Mg4Pd2Ag in R-3m / r2SCAN / formation energy: -0.45 eV/atom
Sc6MnRh5 in Immm / r2SCAN / volume: 17.0 Å³/atom
Sc2Pd3 in Cmcm / r2SCAN / electrons per atom (filled shells, Sc 3d): 1.7 / band centre from the Fermi level (filled shells, Sc 3d): -2.42 eV / electrons per atom (filled shells, Pd 4d): 9.3 / band centre from the Fermi level (filled shells, Pd 4d): -3.27 eV
Pd5SbSe in P4/mmm / r2SCAN / electrons per atom (filled shells, Se 4p): 4.3 / band centre from the Fermi level (filled shells, Se 4p): -5.48 eV
tetragonal Sc-Co-In-Ga compound Sc5Co2In2Ga in P4/mbm / r2SCAN / resistivity times mean free path along worst axis: 28.5 ×10⁻¹⁶ Ω m²
cubic lanthanum yttrium telluride La6YTe8 in Fm-3m / r²SCAN+rVV10 / electrons per atom (filled shells, La 5d): 2.1 / electrons per atom (filled shells, La 4f): 0.2 / band centre from the Fermi level (filled shells, La 4f): -2.25 eV / electrons per atom (filled shells, Y 4d): 1.9 / electrons per atom (filled shells, Te 5s): 1.6 / band centre from the Fermi level (filled shells, Te 5s): -12.05 eV
Ca2Zn4In3Ga in P-4m2 / r2SCAN / reflectance (450 nm): 55 % / reflectance (550 nm): 61 % / reflectance (633 nm): 59 % / reflectance (650 nm): 59 %
orthorhombic Ba-Zn-In compound Ba3ZnIn2 in Cmmm / r2SCAN / interband ε2 (3 eV): 4.2 / interband ε2 (5 eV): 3.3
monoclinic rubidium calcium mercury chloride RbCaHgCl5 in C2/c / r²SCAN+rVV10 / volume: 30.6 Å³/atom
Rb3CuCl5 in Ibam / r²SCAN+rVV10 / nearest neighbours (Cu–Cl): 2.23 Å / nearest neighbours (Rb–Cl): 3.16 Å
orthorhombic yttrium iridium germanide Y4IrGe8 in Pmm2 / r2SCAN / states at Fermi level with spin-orbit coupling: 0.35 per eV per atom
tetragonal Sr-Ti-Ir compound SrTiIr in P4/nmm / r2SCAN / elastic constant (C11): 76.2 GPa / elastic constant (C12): 73.1 GPa / elastic constant (C13): 24.3 GPa / elastic constant (C33): 16.9 GPa / elastic constant (C44): 18.2 GPa / elastic constant (C66): 30.5 GPa
monoclinic OsOF4 in P21/c / r²SCAN+rVV10 / elastic constant (C46): -1.2 GPa
monoclinic La3ONSe2 in C2/m / r2SCAN / mean Bader basin volume (La): 21.5 Å³ / mean Bader basin volume (O): 15.4 Å³ / mean Bader basin volume (N): 17.7 Å³ / mean Bader basin volume (Se): 36.1 Å³
rhombohedral NaCmSe2 in R-3m / r²SCAN+rVV10 shifted to the HSE06 gap / calculated onset above band gap: 0.06 eV / onset of direct absorption at 10 per μm: 3.03 eV / direct absorption at 589 nm: 0.00 per μm / efficiency of an ideal solar cell 0.5 μm thick by direct absorption: 9.0 %
Zr2InBi2 in P4/mbm / r²SCAN+rVV10 / mean interband ε2 from 800 to 2500 nm: 27